Computed values

At the r2SCAN meta-GGA level, the calcium oxide CaO$_6$ (I4$_1$/amd, No. 141) shows a calculated band gap of 1.7 eV.